We ran DFT-r2SCAN on yttrium scandate in I4/mcm and found that its calculated density is 4.869 g/cm^3, its ⟨d_NN⟩ is 2.104 Å, its cell length a is 5.591 Å, its c-axis length is 7.937 Å and its closest interatomic contact involving scandium is 1.984 Å. When YScO3 (perovskite, Pnma) is measured, the density is 4.931 g/cm³ (from unit-cell volume).
We ran r2SCAN+D3(BJ) on WSnS4 in P-3m1 and found that its calculated density is 5.921 g/cm^3, its ⟨d_NN⟩ is 2.494 Å, its cell length a is 3.366 Å, its c-axis length is 24.63 Å and its mean bond length between the Sn site and its 6 nearest neighbours is 2.535 Å.
We ran rev-vdW-DF2 on CuSnAl2S5 in P3m1 and found that its calculated density is 3.965 g/cm^3, its ⟨d_NN⟩ is 2.450 Å, its cell length a is 3.579 Å, its c-axis length is 14.98 Å and its mean bond length between the Sn site and its 6 nearest neighbours is 2.764 Å.
We ran DFT-PBE on Sm3InN in Pm-3m (+0.75% uniaxial strain along [001]) and found that its calculated density is 7.638 g/cm^3, its ⟨d_NN⟩ is 2.711 Å, its d_min(In–first shell) is 3.535 Å, its largest In–ligand distance in the first coordination shell is 3.551 Å and its average transverse strain is -0.186 %.
When ScPb2SbO6 in P4/mmm (P4/mmm order with 33% unlike pairs) is calculated with DFT-r2SCAN, the calculated density is 8.424 g/cm^3 and the ⟨d_NN⟩ is 2.136 Å.
We ran DFT-r2SCAN on GeGa2Se2Te2 in I-4m2 and found that its calculated density is 5.989 g/cm^3, its ⟨d_NN⟩ is 2.695 Å, its cell length a is 5.551 Å, its c-axis length is 11.25 Å and its mean bond length between the Ga site and its 6 nearest neighbours is 2.747 Å.
When ordered AlP0.25As0.75 in P3m1 is calculated with DFT-PBE, the calculated density is 3.305 g/cm^3, the ⟨d_NN⟩ is 2.442 Å, the cell length a is 4.004 Å, the c-axis length is 13.16 Å and the mean bond length between the Al site and its 4 nearest neighbours is 2.457 Å.
We ran DFT-PBE on CdZn2Te3 in P3m1 and found that its calculated density is 5.505 g/cm^3, its ⟨d_NN⟩ is 2.698 Å, its cell length a is 4.457 Å, its c-axis length is 10.97 Å and its mean bond length between the Te site and its 4 nearest neighbours is 2.736 Å.
When zinc-blende molybdenum mononitride is calculated with DFT-r2SCAN, the calculated density is 7.364 g/cm^3, the ⟨d_NN⟩ is 2.004 Å, the cell length a is 4.629 Å and the closest interatomic contact involving molybdenum is 2.004 Å. In experiments on MoN (hexagonal), the density is 9.2 g/cm³ (298 K).
We ran DFT-PBEsol on LiYZnP2 in Pmmm and found that its calculated density is 4.592 g/cm^3, its ⟨d_NN⟩ is 2.537 Å, its cell length a is 3.751 Å, its lattice parameter b is 3.830 Å, its c-axis length is 5.618 Å and its mean bond length between the Zn site and its 8 nearest neighbours is 2.578 Å.
When KTaO3 in R3m is calculated with DFT-PBE, the calculated density is 6.817 g/cm^3, the ⟨d_NN⟩ is 2.159 Å, the cell length a is 5.694 Å, the c-axis length is 6.975 Å and the mean bond length between the K site and its 6 nearest neighbours is 2.839 Å. As measured, KTaO3 (cubic perovskite, Pm-3m) has a density of 7.022 g/cm³ (calculated from crystal structure).
When ordered In0.5Al0.5Sb in P3m1 is calculated with DFT-PBEsol, the calculated density is 5.023 g/cm^3, the ⟨d_NN⟩ is 2.710 Å, the cell length a is 4.470 Å, the c-axis length is 7.360 Å and the mean bond length between the In site and its 4 nearest neighbours is 2.792 Å.